DFT results

Formula & Space group & System & Method & Remark & Surface energy per unit area [J m⁻²] \\
\hline
HgGa2SnAs4 & I-4 & (102) surface & r2SCAN+rVV10 & - & 0.70 \\
PtAlO2 & R-3m & (01-12) surface & DFT-r2SCAN & - & 1.48 \\
cubic Na3PSe4 & I-43m & (411) surface & DFT-r2SCAN & may be polar & 0.41 \\
hexagonal FeRe₂B(0001) surface & P6₃/mmc & - & DFT-r2SCAN & - & 2.49 \\
cubic Al₈Os₇Sc₆Si₈(110) surface & Fm3̄m & - & DFT-r2SCAN & - & 1.76 \\
Ba2As & I4/mmm & (101) surface & r2SCAN+rVV10 & - & 0.47 \\
monoclinic Fe₇As₁₇(111̄) surface & C2/m & - & DFT-r2SCAN & - & 0.85 \\
hexagonal gallium iron oxide(101̄1) surface & P6₃/mmc & - & r2SCAN+U & - & 1.18 \\
monoclinic WAg₂K₈S₈(101̄) surface & C2 & - & DFT-r2SCAN & perhaps lowered by a distortion & 0.32 \\
monazite-type lead(II) chromate(120) surface & - & NSP calculation & r2SCAN+rVV10 & - & 0.43 \\
orthorhombic dithorium triselenide(301) surface & Pnma & - & DFT-r2SCAN & - & 0.79 \\
monoclinic CrVTiZrGe₂(101) surface & P2₁/m & - & DFT-r2SCAN & - & 1.88 \\
cubic HfSb(100) surface & P2₁3 & - & DFT-r2SCAN & - & 1.10 \\
cubic dimagnesium iron hexahydride(331) surface & Fm3̄m & NSP calculation & DFT-r2SCAN & - & 0.87 \\
Cu2MoO4 & R-3 & (3-1-21) surface & r2SCAN+U+rVV10 & - & 0.55 \\
cubic magnesium telluride(411) surface & I4̄3m & - & r2SCAN+rVV10 & - & 0.38 \\
orthorhombic sodium cobalt oxide(100) surface & Pna2₁ & - & DFT-r2SCAN & - & 0.62 \\
ZnGa2S4 & P-42m & (110) surface & DFT-r2SCAN & - & 0.66 \\
hexagonal PbTi₂(0001) surface & P6₃/mmc & - & DFT-r2SCAN & - & 1.27 \\
monoclinic TaAg₂SbO₆(301̄) surface & C2/c & - & DFT-r2SCAN & - & 0.88 \\
cubic VNbTi₂(210) surface & Fm3̄m & - & DFT-r2SCAN & - & 2.05 \\
hexagonal RuMnSi(101̄1) surface & P6̄2m & - & DFT-r2SCAN & - & 2.11 \\
monoclinic GaMn(001) surface & P2₁ & - & DFT-r2SCAN & - & 1.04 \\
orthorhombic Ni₂CoV₃Si₃(021) surface & Pnma & - & DFT-r2SCAN & - & 2.69 \\